Computed values

QSGW run on CdIn2GeN4 (space group I-42m) finished: least direct gap by QSGW = 1.79 eV